{"compound": "an O vacancy near the interface of amorphous HfO2 on amorphous SiO2", "system": "2.7 Å into the amorphous HfO2 from interface 1, total charge +1, reaction: H in the O vacancy → the vacancy + H on a nearby anion", "method": "HISS + transition-state theory with a kT/h prefactor", "remark": "one path at one site in one model; not checked against measurements", "log10 of the zero-point-energy-corrected forward reaction frequency in Hz (s⁻¹) at 125 °C": -30.2, "log10 of the zero-point-energy-corrected forward reaction frequency in Hz (s⁻¹) at 400 °C": -12.4, "log10(k_rev/s⁻¹) with zero-point energy correction at 125 °C": 9.6, "log10(k_rev/s⁻¹) with zero-point energy correction at 400 °C": 11.2}
{"compound": "oxygen vacancy near the a-HfO2/a-InGaZnO4 interface", "system": "0.5 Å into the amorphous InGaZnO4 from interface 2, total charge +1, reaction: H in the O vacancy → the vacancy + H on a nearby anion", "method": "HSE06 + transition-state theory with a kT/h prefactor", "remark": "one path at one site in one model; not checked against measurements", "log10 of the zero-point-energy-corrected forward reaction frequency in Hz (s⁻¹) at 125 °C": -5.5, "log10 of the zero-point-energy-corrected forward reaction frequency in Hz (s⁻¹) at 400 °C": 2.2}
{"compound": "C dangling bond with three Si back bonds near the interface of SiO2 on 4H-SiC{0001} polar faces", "system": "0.8 Å into the 4H-SiC from interface 2, the C face, (000-1), of 4H-SiC against SiO2, total charge 0, reaction: C• + HF → C-F + H", "method": "HSE06 + transition-state theory with a kT/h prefactor", "remark": "one path at one site in one model; not checked against measurements", "log10 of the zero-point-energy-corrected forward reaction frequency in Hz (s⁻¹) at 125 °C": -17.7, "log10 of the zero-point-energy-corrected forward reaction frequency in Hz (s⁻¹) at 400 °C": -5.0, "log10(k_rev/s⁻¹) with zero-point energy correction at 125 °C": -1.1, "log10(k_rev/s⁻¹) with zero-point energy correction at 400 °C": 4.9}
{"compound": "twofold-coordinated N with a dangling bond (bonded to two Si) near the Si3N4/Si(001) interface", "system": "1.6 Å into the amorphous Si3N4 from interface 1, total charge 0, reaction: N-H + H′2 → N-H′ + HH′", "method": "r2SCAN + transition-state theory with a kT/h prefactor", "remark": "one path at one site in one model; more than one step, with one saddle converged; not checked against measurements", "log10 of the zero-point-energy-corrected forward reaction frequency in Hz (s⁻¹) at 125 °C": -14.5, "log10 of the zero-point-energy-corrected forward reaction frequency in Hz (s⁻¹) at 400 °C": -3.1, "log10(k_rev/s⁻¹) with zero-point energy correction at 125 °C": -14.5, "log10(k_rev/s⁻¹) with zero-point energy correction at 400 °C": -3.1}